Calculated properties

monoclinic SrCaYAgSe₄ in P2/m, No. 10 by r²SCAN => shortest Se–neighbor distance in the first coordination shell 2.858 angstrom, maximum first-shell bond length around selenium 3.086 angstrom
monoclinic TeSe₂ in C2, No. 5 by HSE06+D3 => shortest Se–neighbor distance in the first coordination shell 2.380 angstrom, maximum first-shell bond length around selenium 2.562 angstrom
monoclinic Cs₄Pt₂S₂TeSe in Cm, No. 8 by r²SCAN => shortest Se–neighbor distance in the first coordination shell 2.492 angstrom, maximum first-shell bond length around selenium 2.497 angstrom